DFT results

[r2SCAN] BaLa₂O₄ (Pnma, orthorhombic) (remark: without LO-TO splitting): highest-frequency Γ mode without LO–TO splitting = 538 cm⁻¹
[r2SCAN] CuScZrSe₄ (Imma, orthorhombic) (remark: without LO-TO splitting): highest-frequency Γ mode without LO–TO splitting = 287 cm⁻¹
[r²SCAN+rVV10] BaAu₂SiSe₃S (P1, triclinic) (remark: without LO-TO splitting): highest-frequency Γ mode without LO–TO splitting = 483 cm⁻¹
[r²SCAN+rVV10] Ba₃Pb₂Cl₁₀ (R3̄m, rhombohedral) (remark: without LO-TO splitting): highest-frequency Γ mode without LO–TO splitting = 201 cm⁻¹
[r2SCAN] CaLu₂S₄ (Pnma, orthorhombic) (remark: without LO-TO splitting): highest-frequency Γ mode without LO–TO splitting = 331 cm⁻¹
[r²SCAN+U] brownmillerite-type Sr₂MnGaO₅ (remark: without LO-TO splitting): highest-frequency Γ mode without LO–TO splitting = 750 cm⁻¹
[r2SCAN] FeMo₂S₄ (C2/c, monoclinic) (remark: without LO-TO splitting): highest-frequency Γ mode without LO–TO splitting = 447 cm⁻¹
[r2SCAN] BaFeN₂ (C2/c, monoclinic) (remark: without LO-TO splitting): highest-frequency Γ mode without LO–TO splitting = 729 cm⁻¹
[r2SCAN] CaHfS3 (Pnma) (remark: without LO-TO splitting): highest-frequency Γ mode without LO–TO splitting = 416 cm⁻¹
[r2SCAN] In2Ir2O7 (Fd-3m) (remark: without LO-TO splitting): highest-frequency Γ mode without LO–TO splitting = 737 cm⁻¹
[r2SCAN] BiGaO₃ (R3c, rhombohedral) (remark: without LO-TO splitting): highest-frequency Γ mode without LO–TO splitting = 690 cm⁻¹
[r2SCAN] SrSiO3 (Pm-3m) (remark: without LO-TO splitting): highest-frequency Γ mode without LO–TO splitting = 634 cm⁻¹